First-principles data

At the r²SCAN on r²SCAN+rVV10 geometries level, a free-standing Hf0.5Zr0.5O2 slab (parent phase: monoclinic P21/c, orientation: (111), cation layers: 6) (Hf and Zr in alternate planes, bare, doped with 2 N for O and 1 O vacancy per 49 Å² cell, dopants in the middle layers) (remark: not checked against measurements) shows a nitrogen doping energy ΔE for film + NH3 → doped film + H2O of 3.243 eV per N and a magnitude of the dopant-induced change in the vacuum potential step across the slab of 0.00 eV.